First-principles data

As2 Ga3 In3 N4 (#8), neutral vacant In site (next to 1 N), relative to the pure elements, supercell of 36 atoms by r2SCAN+SOC (remark: doubtful: it includes the strain energy of another functional's geometry) -> formation enthalpy 0.33 eV
Be1 Te2 Zn1 (1 1 0) (#122), 8.3 Å slab by WC -> CBM depth below vacuum 3.01 eV
Mn1 S3 Se1 Y2 (#166) by DFT (PBEsol) -> highest spin moment of any atom 4.219 Bohr magnetons, enthalpy of mixing ΔH<sub>mix</sub> from the Fd-3m end members Y<sub>2</sub>MnS<sub>4</sub> and Y<sub>2</sub>MnSe<sub>4</sub> 3.075 meV atom⁻¹
Pt2 Ta1 (0 0 1) (#139), 4.2 Å slab by hybrid DFT (HSE06) (remark: doubtful) -> WF 5.40 eV
Co2 Rh1 Sc3 (#123) by DFT (r2SCAN) (remark: doubtful) -> D(E) averaged from about 0.2 eV below to about 0.2 eV above E<sub>F</sub> 0.304 states/eV per atom
Hf1 Te3 (#11), substitutional Zr on the Hf site, 1-in-8 replacement by optB88-vdW (remark: doubtful: it includes the strain energy of another functional's geometry) -> substitutional energy -0.34 eV
Bi1 Br6 Li2 Na1 (#146), neutral vacant Br site (site 2 of 2), cell size N<sub>atoms</sub> = 40 by LAK -> net magnetic moment of the simulation cell (spin only) 1 Bohr magnetons, highest spin moment of any atom 0.560 Bohr magnetons
hexagonal Ni<sub>3</sub>N, substitutional Sn on the Ni site, 1-in-18 replacement by BEEF-vdW (remark: doubtful: it includes the strain energy of another functional's geometry) -> substitutional energy 1.41 eV
Mg1 Rh2 Zn2 (#127) by DFT-LDA (remark: doubtful: it includes the strain energy of another functional's geometry) -> ΔH<sub>f</sub> -0.36 eV per atom
C1 Hf1 S1 Zr1 (#186), neutral vacant Hf site, cell size N<sub>atoms</sub> = 32 by DFT-LDA -> D(E) averaged from about 0.4 eV below to about 0.4 eV above E<sub>F</sub> 0.259 states/eV per atom
Ti5Pt5Ge2Si3 (Imm2) by GW (G0W0 from PBEsol) -> calculated maximum bandgap in the neighbourhood of the Fermi energy 1.290 eV, calculated HOMO-LUMO gap 1.290 eV
Ca4MgAg (P4/mmm), Cd substituting for Ag, 1 in 4 by DFT (r2SCAN) -> D(E) averaged from about 0.4 eV below to about 0.4 eV above E<sub>F</sub> 0.856 states/eV per atom
Sc2 Si3 (#43), substitutional Lu on the Sc site, 1-in-12 replacement by rev-vdW-DF2 (remark: doubtful: it includes the strain energy of another functional's geometry) -> substitutional energy 0.14 eV
HfZr3Zn2In5 (Pm) by DFT (PBEsol) -> polycrystalline longitudinal sound velocity 4.555 km/s, transverse sound velocity v<sub>t</sub> of the polycrystalline aggregate 2.603 km/s, Debye temperature Θ<sub>D</sub> from the average sound velocity 316.4 K
O12 Se3 W1 (#148) by DFT (r2SCAN) -> electron effective mass m* 0.53 m0
Ir1 Ni3 Rh3 W1 (#115) by MS-PBEl -> D(E) averaged from about 0.4 eV below to about 0.4 eV above E<sub>F</sub> 1.162 states/eV per atom, spin polarization near E<sub>F</sub> -8.91 %, highest spin moment of any atom 0.596 Bohr magnetons